DFT results

[r2SCAN+rVV10] La2C2F in C2/m: mass per unit volume = 6.18 g/cc, energy above the convex hull of competing phases = 8 meV atom⁻¹, cohesive energy = 6.42 eV per atom, DOS at EF = 0.33 per eV per atom
[r2SCAN+rVV10] CaSb4Te7 in P-3m1: mass per unit volume = 5.98 g/cc, energy above the convex hull of competing phases = 21 meV atom⁻¹, cohesive energy = 2.98 eV per atom
[DFT-r2SCAN] Ca4HgO5 in C2/m: mass per unit volume = 5.28 g/cc, energy above the convex hull of competing phases = 56 meV atom⁻¹, cohesive energy = 4.94 eV per atom
[DFT-r2SCAN] SmMn7O12 in Im-3: mass per unit volume = 5.91 g/cc, energy above the convex hull of competing phases = 24 meV atom⁻¹, DOS at EF = 0.16 per eV per atom